Bi2In2Pd3Co3 [No. 25] (+1% biaxial strain parallel to (010)) was studied in DFT-PBEsol, where its net magnetization equals 0.27 μB per atom.